Calculated properties

Within r²SCAN+rVV10, monoclinic AgCd$_2$InSe$_4$ (Cm) is found to have a rise of the highest Raman-active line for 1% of linear compression of 7.31 cm⁻¹.

Within r²SCAN+rVV10, tetragonal AgCdInSe$_3$ (I-42d) is found to have a rise of the highest Raman-active line for 1% of linear compression of 8.65 cm⁻¹.

Within r²SCAN+rVV10, ZnIn3AsSe4 (P1) is found to have a rise of the highest Raman-active line for 1% of linear compression of 6.74 cm⁻¹.

orthorhombic Cu$_4$Er$_3$Ge$_4$ (Immm) was studied in r²SCAN, where its rise of the highest Raman-active line for 1% of linear compression equals 11.1 cm⁻¹.